Calculated properties

Compound; Symmetry; Case; Functional; Remark; Surface energy [J/m^2]
Sr4Ag; I4/m; (101) surface, 11.2 Å film; r²SCAN+D3(BJ)-ATM+SOC; doubtful: it includes the strain energy of another functional's geometry; 0.55
AsBeLi; #186; (112̄0) surface plane, slab thickness = 3.8 Å; PBEsol+D3(BJ); doubtful: it includes the strain energy of another functional's geometry; 1.35
Cu₄Ni₂Y; #139; (101) surface plane, slab thickness = 11.3 Å; DFT (LDA); doubtful: it includes the strain energy of another functional's geometry; 2.05
AgAuCaSr; #216; (110) surface plane, slab thickness = 5.2 Å; DFT (r2SCAN); -; 0.51
C₂CoLa; #9; (010) surface plane, slab thickness = 8.1 Å; AM05; doubtful: it includes the strain energy of another functional's geometry; 1.45
C₂HfN₂Nb₃; #8; (010) surface plane, slab thickness = 6.1 Å; PET-MAD-S 1.6 (machine-learned potential); doubtful: the cells may differ in a second way, such as a distortion that only some of them made, so their differences needn't come from the stated change; 3.13
AlCo₃Pt₂; #123; (101) surface plane, slab thickness = 10.4 Å; r²SCAN+rVV10; doubtful: it includes the strain energy of another functional's geometry; 2.41
CuHfP₂; #129; (100) surface plane, slab thickness = 10.6 Å; WC; -; 1.64